DFT results

According to BLYP, Sc4AlInN6 [C2/m] has a volume of 12 Å^3/atom. At the DFT (PBEsol) level, Cd₃Ir₃ThLa₂ [Amm2] shows a volume of 22 Å^3/atom.